DFT results

Formula  Space group  System  Method  Remark  Result
m-hafnia  -  P in an interstitial position, in the lowest-energy configuration along its migration path  DD-r2SCAN  not checked against measurements  algebraically smallest eigenvalue of P$_{ij}$, the elastic dipole tensor, in the -1 charge state with E$_F$ at the valence-band edge (positive if the crystal expands) 4.5 eV; intermediate principal double-force moment of the defect (elastic dipole, positive = expansive), charge -1, Fermi level at the top of the valence band 15.7 eV; largest principal value of the elastic dipole tensor in charge state -1 with the Fermi level at the VBM (positive for lattice expansion) 26.7 eV
beta-Ga2O3  C2/m  C on O's site, in its lowest form at each charge  hybrid DFT (HSE06)  not checked against measurements  algebraically smallest eigenvalue of P$_{ij}$, the elastic dipole tensor, in the +4 charge state with E$_F$ at the valence-band edge (positive if the crystal expands) 5.2 eV; intermediate principal double-force moment of the defect (elastic dipole, positive = expansive), charge +4, Fermi level at the top of the valence band 11.9 eV; largest principal value of the elastic dipole tensor in charge state +4 with the Fermi level at the VBM (positive for lattice expansion) 18.8 eV
3C-silicon carbide  -  Ru-on-Si substitution, charge-state-specific ground-state geometry  DD-r2SCAN  not checked against measurements  algebraically smallest eigenvalue of P$_{ij}$, the elastic dipole tensor, in the +1 charge state with E$_F$ at the valence-band edge (positive if the crystal expands) 5.9 eV; intermediate principal double-force moment of the defect (elastic dipole, positive = expansive), charge +1, Fermi level at the top of the valence band 5.9 eV; largest principal value of the elastic dipole tensor in charge state +1 with the Fermi level at the VBM (positive for lattice expansion) 7.7 eV
diamond cubic silicon  -  C substitutional next to a single vacancy, in the lowest-energy configuration along its migration path  hybrid DFT (HSE06)  a rival form or path lies close; the same calculation in r2SCAN missed its lab check  P$_{min}$ (q = 0), lowest principal value of the elastic dipole tensor P$_{ij}$ (P > 0 for expansion) -33.1 eV; second-largest principal component of the elastic dipole tensor for charge state 0 (positive if the defect expands the lattice) -16.7 eV; maximum eigenvalue of the elastic dipole tensor P$_{ij}$ for q = 0 (positive = expansive) -4.6 eV
wurtzite AlN  P63mc  Ge on N's site, in its lowest form at each charge  DFT (r2SCAN)  not checked against measurements  algebraically smallest eigenvalue of P$_{ij}$, the elastic dipole tensor, in the -1 charge state with E$_F$ at the valence-band edge (positive if the crystal expands) 18.2 eV; intermediate principal double-force moment of the defect (elastic dipole, positive = expansive), charge -1, Fermi level at the top of the valence band 31.0 eV; largest principal value of the elastic dipole tensor in charge state -1 with the Fermi level at the VBM (positive for lattice expansion) 31.0 eV
alpha-quartz silica  -  As-on-Si substitution next to F in an interstitial position, charge-state-specific ground-state geometry  DD-r2SCAN  the supercell may bias an open shell's anisotropy; not checked against measurements  algebraically smallest eigenvalue of P$_{ij}$, the elastic dipole tensor, in the +1 charge state with E$_F$ at the valence-band edge (positive if the crystal expands) -1.4 eV; intermediate principal double-force moment of the defect (elastic dipole, positive = expansive), charge +1, Fermi level at the top of the valence band 1.5 eV; largest principal value of the elastic dipole tensor in charge state +1 with the Fermi level at the VBM (positive for lattice expansion) 3.9 eV
wurtzite gallium nitride  P6$_3$mc  Pd in an interstitial position, in the lowest-energy configuration along its migration path  hybrid DFT (HSE06)  not checked against measurements  P$_{min}$ (q = 0), lowest principal value of the elastic dipole tensor P$_{ij}$ (P > 0 for expansion) 21.3 eV; second-largest principal component of the elastic dipole tensor for charge state 0 (positive if the defect expands the lattice) 24.6 eV; maximum eigenvalue of the elastic dipole tensor P$_{ij}$ for q = 0 (positive = expansive) 30.5 eV